DFT results

Crystal  Space group  System  Functional  Remark  ΔE_sub [eV]
Sr2Rh5Zn5  Pmmm  Ca substituting for Sr (next to 12 Rh and 6 Zn), 1 in 4  HSE06  doubtful: it includes the strain energy of another functional's geometry  -0.1
orthorhombic potassium niobate  -  tin substituting for niobium, 1 in 8  r2SCAN  -  6.2